crystal & symmetry & system & theory & remark & result & measured \\
\hline
WSe₂ & - & ultrathin sheet, biaxial strain ε∥ = +4% & PBEsol & - & lowest zone-center optical phonon frequency (negative if imaginary) 168.4 cm^-1 & - \\
GeTi₂O₆ & C2, #5 & - & MS2 & doubtful & hole effective mass mh* harmonically averaged over directions 2.591 m₀ & - \\
GaYN₂ & R3̄m, #166 & - & PET-MAD-S 1.6 (machine-learned potential) & - & B0 184 GPa & - \\
rock-salt LaTe & - & - & PBEsol & - & B0 63 GPa & bulk modulus 60.6 GPa \\